{"formula": "H-saturated Ge(100)-2×1 (two H per dimer, one on each Ge)", "case": "band of the symmetric N-C stretch of CH3 bonded to N (mixed with the rock of CH3 bonded to N; 3 modes per cell) at the reacting site after the step Ge-H* + Hf(NMe2)4 → Ge-Hf(NMe2)3* + HNMe2, cell area 1.3 nm²", "xc": "PBEsol", "remark": "not checked against measurements; the product may have lower forms", "I_IR per cell (E ⊥ surface) [km/mol]": 16}
{"formula": "cubic Al₃Sc intermetallic", "sg": "No. 221", "case": "freestanding 4.01-nm-thick (111)-oriented thin film, 17-atomic-layer-thick film", "xc": "r2SCAN", "relaxed interlayer spacing d_1,2 (layers numbered from the top) [Å]": 2.420, "relaxed interlayer spacing d_2,3 (layers numbered from the top) [Å]": 2.383, "relaxed interlayer spacing d_3,4 (layers numbered from the top) [Å]": 2.360}
{"formula": "cubic tantalum antimonide Ta₃Sb", "sg": "No. 223", "case": "at the r2SCAN equilibrium geometry", "xc": "HSE06 + Boltzmann transport with a constant mean free path", "remark": "not checked against measurements", "Δρ_⊥/ρ_0 (orbital, averaged over three axes, Bλ = 100 T·nm) [%]": 5.0, "Δρ_⊥/ρ_0 (orbital, averaged over three axes, Bλ = 1000 T·nm) [%]": 110, "longitudinal orbital magnetoresistance Δρ/ρ at Bℓ = 100 T nm, averaged over three axes [%]": 1.6, "longitudinal orbital magnetoresistance Δρ/ρ at Bℓ = 1000 T nm, averaged over three axes [%]": 18}
{"formula": "amorphous phase of In-Ga-Zn-O with 2:1:1 cation stoichiometry", "case": "O atom (neighbours Ga at 1.85 Å (which has 4 O), Ga at 1.97 Å (5 O), In at 2.13 Å (6 O); 2.36 Å from the defect) at an O vacancy holding one H (charge +1; as H on metal; the missing O was bonded to 2 Ga and 1 Zn; nearest metals Ga at 1.9 Å, Zn at 1.9 Å, Ga at 2.4 Å, Ga at 2.4 Å and Ga at 3.4 Å)", "xc": "LAK on r2SCAN geometries", "remark": "such values missed their lab check; a learned potential made the glass", "NQCC C_Q for ¹⁷O [MHz]": 4.68, "η (EFG)": 0.65}
{"formula": "NaCl-type Al₀.₈₃Sc₀.₁₇N with Gd substituting 4.17% of the cations", "case": "relaxed lattice parameters and positions (zero stress), one Al₃₈Sc₈Gd₂N₄₈ SQS, no configurational averaging", "xc": "PBEsol", "remark": "the same calculation in r2SCAN+rVV10 missed its lab check", "energy above the wurtzite phase [meV per formula unit]": 178.3}
{"formula": "Ge:Tl (Fd-3m, [Tl] = 6.8×10²⁰ cm⁻³, 1.56% of Ge sites)", "case": "periodic dopants in charge state q = 0, undoped lattice parameters from r2SCAN, w/o SOC, CB edge taken as E_c(L)", "xc": "HSE06 on r2SCAN geometries", "remark": "not checked against measurements", "number of mobile holes per impurity atom": 1}
{"formula": "isolated neutral Cl–La atom pair", "case": "for the lowest-energy unrestricted determinant found", "xc": "scalar-relativistic CCSD(T)", "remark": "unlike r2SCAN's", "N↑ − N↓ at 2.2 Å separation": 0.00}
{"formula": "cubic Ta", "sg": "No. 229", "case": "diffusion of interstitial nickel", "xc": "optB86b-vdW on r2SCAN geometries", "remark": "not checked against measurements; activation energies built on it missed their lab check", "migration energy for three-dimensional diffusion [eV]": 0.07}
{"formula": "α-cristobalite SiO2(101) with 4.9 single silanols per nm²", "case": "adsorbed product of the step O-Hf(NEtMe)3* + H → O-Hf(NEtMe)2* + HNEtMe (earlier: Hf(NEtMe)4 binds at O-H and loses NEtMe as HNEtMe), coverage 0.61 per nm²", "xc": "r2SCAN on r2SCAN+rVV10 geometries", "remark": "the product may have lower forms", "change in the vacuum energy level from the adsorbate-free to the adsorbate-covered surface [eV]": -0.39}
{"formula": "InGaZnO₄ (amorphous, quench rate = 270 K/ps)", "case": "O atom (neighbours Zn at 1.89 Å (which has 4 O), Zn at 2.00 Å (4 O), Zn at 2.02 Å (4 O), In at 2.23 Å (6 O)), quenched sample no. 1, free of defects, convolved with a 1 eV broadening function, energies calibrated on the observed peak of ZnO", "xc": "r2SCAN with half a core hole", "remark": "not checked against measurements; a learned potential made the glass", "cross section at the 1st of 3 maxima in the O K-edge NEXAFS spectrum [Mb]": 1.22, "O K-edge absorption cross section at the 2nd of 3 peaks [Mb]": 0.90, "absolute height of the 3rd of 3 oxygen K-edge absorption peaks [Mb]": 0.43}
{"formula": "AlN(0001) surface with three F atoms per four surface Al atoms", "case": "surface Al atom (bonded to F and 3 N; 1.8 Å below the adsorbate-free surface's top heavy atom; Al-F 1.80 Å, Al-N 1.88 Å) beside reacted HCl (split into Cl (on Al) and H (on F)), adsorbed at an areal density of 1.00/nm²", "xc": "r2SCAN ΔSCF on r2SCAN+rVV10 geometries", "remark": "its lab check passed, but had no case like this; the slab has an unscreened polarization field; the slab's own field lowers the top's lines by roughly 0.55 eV against the substrate's; its calibration, in a metal, may not carry over; other products may be lower", "E_B(Al 2p3/2) (adsorbate-free surface E_vac = 0, calibrated to one experimental line) [eV]": 80.56}
{"formula": "amorphous phase of In-Ga-Zn-O with 1:1:4 cation stoichiometry", "case": "Zn atom (neighbours O at 1.90, 1.94 and 2.07 Å; nearest metal Zn at 2.76 Å; 1.7 Å from the defect) at an O vacancy (charge +1; the missing O was bonded to 1 In and 3 Zn; nearest metals Zn at 1.7 Å, Zn at 1.7 Å, Zn at 1.9 Å, In at 2.4 Å and Ga at 3.6 Å)", "xc": "r2SCAN", "remark": "not checked against measurements; a learned potential made the glass; the isotropic part lacks core polarization; this form is never the stable one in HSE06", "A_iso(⁶⁷Zn) [MHz]": 56.3, "smallest-magnitude principal component of the zinc-67 hyperfine interaction [MHz]": 46.2, "⁶⁷Zn hyperfine tensor eigenvalue of second-largest magnitude [MHz]": 53.8, "principal value of A(⁶⁷Zn) with the largest magnitude [MHz]": 68.9}
{"formula": "amorphous Si₃N₄, surface groups: 4.3 NH₂/nm² + 4.3 NH/nm²", "case": "reaction N-[C3H7Cl2Si]* + Ru(EtCp)2 → N-Ru(EtCp)* + [C3H7Cl2Si]EtCp (Ru(EtCp)2 = bis(ethylcyclopentadienyl)ruthenium) at a full inhibitor layer of trichloro(propyl)silane (bound by Si(nPr)Cl3 + H* → SiC3H7Cl2* + HCl; 2.6 per nm²), less one molecule per cell,, 1.16 nm² supercell", "xc": "r2SCAN+rVV10", "remark": "not checked against measurements; its edge-sharing tetrahedra may be unusually reactive; one patch of a glass that a learned potential made; the separated products may be too high; the slab has a lower form", "reaction energy between isolated reactants and isolated products [eV]": 3.21}
{"formula": "gallium nitride GaN", "case": "Mo_{Ga} center, 1 × 10^20 defects per cm^3, each with charge +1 and 2 unpaired electrons, no scattering by free carriers, mean over crystal directions", "xc": "HSE06 (partly with r2SCAN force constants) + T-matrix and Boltzmann transport", "remark": "the same calculation in r2SCAN missed its lab check on dopants that give free carriers; the defect's scattering is probably a little low; leaves out scattering by the defect's spin or reorientation; from a small supercell, whose images affect the defect strongly", "phononic thermal conductivity k_ph at 200 K [W/m-K]": 214, "phononic thermal conductivity k_ph at 400 K [W/m-K]": 111, "phononic thermal conductivity k_ph at 600 K [W/m-K]": 76.7}
{"formula": "cubic calcium fluoride CaF₂", "sg": "No. 225", "case": "S_{F} center", "xc": "DD-RSH-CAM", "remark": "a further charge may be stable; this method missed its lab check", "lowest stable charge state q [e]": -1}
{"formula": "adsorbate-free Cu(111)", "case": "N atom (in NO; bonded to O, and to 3 Cu of the surface) of reacted FNO (split into F (on Cu) and NO (on Cu)), adsorbed at an areal density of 1.14/nm²", "xc": "r2SCAN ΔSCF on r2SCAN+rVV10 geometries", "remark": "not checked against measurements; other products may be lower", "N 1s CLS with the bare substrate's work function added, vs. gaseous FNO (N site bonded to O and F) [eV]": -8.88, "initial-state part of the N 1s shift (relative to N bonded to O and F in gaseous FNO, after adding the adsorbate-free surface's work function) [eV]": -2.31, "final-state (screening) part of the N 1s shift (relative to N bonded to O and F in gaseous FNO, after adding the adsorbate-free surface's work function) [eV]": -6.57}